K2BeMnCl6 (R32)
functional: r2SCAN+U+rVV10
electron DOS effective mass: 1.0 mₑ
electron effective density of states (Nc) at room temperature: 2.6e+19 cm⁻³
spacing of the two lowest conduction bands in the spin channel of the CBM: 0.56 eV
energy of the opposite-spin conduction band minimum above the CBM: 0.42 eV
hole effective mass: 3.7 mₑ
hole density-of-states effective mass: 5.1 mₑ